Simulation summary

compound, space group, case, theory, remark, substitution energy [eV]
InSb, P3m1, "Zn substituting for In, 1 in 18", LDA, doubtful: it includes the strain energy of another functional's geometry, 0.6
211 MAX phase V2AlC, -, "Zn-on-Al substitution, substituted fraction x = 1/8", PBE, -, 0.6
SnGe5Si2, P3m1, "Sb-on-Sn substitution, substituted fraction x = 1/4", PBEsol, -, 0.4
YSc2N3, I4/mmm, "C-on-N substitution (next to 5 Sc and 1 Y), substituted fraction x = 1/15", PBEsol, -, 4.0
WSi2, Immm, "Al-on-Si substitution, biaxial ε_∥ = -0.5% on (100), doping level 1/18", PBEsol, -, 0.3
CsFeS2, Imm2, "P-on-S substitution (6-fold site), substituted fraction x = 1/16", PBE, -, 1.6
Sn4S7Se, Pm, "N-on-S substitution (site 7 of 7), substituted fraction x = 1/14", PBE+D3, doubtful: it includes the strain energy of another functional's geometry, 3.0
Th2SiGeO8, I-4m2, "Al-on-Ge substitution, substituted fraction x = 1/4", r2SCAN+D3(BJ)-ATM, doubtful: it includes the strain energy of another functional's geometry, -1.0
Ta2O5, Cmmm, "W-on-Ta substitution, substituted fraction x = 1/8", PET-OMAD-S (machine-learned potential), -, 2.7
SnSSe, P1, "Al substituting for Sn (next to 5 S and 1 Se), 1 in 8", vdW-DF-cx, doubtful: it includes the strain energy of another functional's geometry, -0.6
Na3AsSe3, P213, "I substituting for Se, 1 in 12", LDA, doubtful: it includes the strain energy of another functional's geometry, -0.2
GaAl4As5, R3m, "Ge-on-As substitution (site 2 of 5), substituted fraction x = 1/15", PET-OMat-S (machine-learned potential), -, 1.7
CdZnSeTe, R3m, "Bi-on-Zn substitution, substituted fraction x = 1/7", r2SCAN, doubtful: it includes the strain energy of another functional's geometry, 1.8
Ti4GeSi7, C2, "Zr-on-Ti substitution (site 2 of 3), substituted fraction x = 1/8", PET-OMat-S (machine-learned potential), -, 0.2
Si4Ge3C, P-43m, "P-on-Si substitution, substituted fraction x = 1/16", PBE, -, 0.1
L12 HfIr3, -, "Y-on-Hf substitution, substituted fraction x = 1/8", LAK, doubtful: it includes the strain energy of another functional's geometry, 1.8
BeGeAs2, R3m, "Bi-on-Ge substitution, substituted fraction x = 1/7", PBE, -, 1.2
Hf4CN3, Pm-3m, "Ge-on-C substitution, substituted fraction x = 1/4", PBEsol, -, 4.6
TiMoAl4, Amm2, "Si substituting for Al (site 3 of 4), 1 in 24", PBEsol, -, -0.1
W2MoN3, Cm, "vanadium-on-Mo substitution, substituted fraction x = 1/6", r2SCAN+D3(BJ), -, -2.2
wurtzite AlAs, -, "Ge-on-Al substitution, substituted fraction x = 1/18", SevenNet-l3i5 (machine-learned potential), -, 1.1
Si2CGe, P3m1, "As-on-Ge substitution, substituted fraction x = 1/9", PET-MAD-S 1.6 (machine-learned potential), -, -0.2
In2GaAlSb4, P3m1, "Pb-on-In substitution (site 2 of 2), substituted fraction x = 1/8", PBE, doubtful, 0.8
Hf2CN, C2, "S-on-C substitution (site 3 of 3), substituted fraction x = 1/9", rev-vdW-DF2, doubtful: it includes the strain energy of another functional's geometry, 0.8
Zn4SnSiO8, I-4, "Li-on-Zn substitution, substituted fraction x = 1/8", r2SCAN+D3(BJ)-ATM, doubtful: it includes the strain energy of another functional's geometry, 1.1
MgZnO2, Pmma, "Mn-on-Zn substitution, substituted fraction x = 1/8", optB88-vdW, doubtful: it includes the strain energy of another functional's geometry, 0.3
ScTaO4, Cmmm, "W-on-Ta substitution, -3% biaxial strain in the (100) plane ({110} in the parent tetragonal cell), 1/4 doping", PBE, doubtful: it includes the strain energy of another functional's geometry, 3.1
TaMoS2Se2, P-6m2, "Bi-on-Ta substitution, substituted fraction x = 1/4", rVV10, doubtful: it includes the strain energy of another functional's geometry, 4.4
InAl2As3, P3m1, "Pb substituting for Al (site 1 of 2), under -1% of biaxial strain in the (0001) plane ({111} on the underlying cubic axes), 1 in 8", PET-OMat-S+D3(BJ) (machine-learned potential), -, 1.7
Si2GeN4, P2_1/m, "O-on-N substitution (site 2 of 4), substituted fraction x = 1/16", WC, doubtful: it includes the strain energy of another functional's geometry, 0.6
Ga4Al4P3As5, Pm, "Sn-on-Ga substitution (site 4 of 4), substituted fraction x = 1/8", PBE, doubtful: it includes the strain energy of another functional's geometry, 1.4
Cs2Nb2I3Br3, Amm2, "Cl substituting for I (5-fold site), 1 in 9", PBE, doubtful: it includes the strain energy of another functional's geometry, -0.8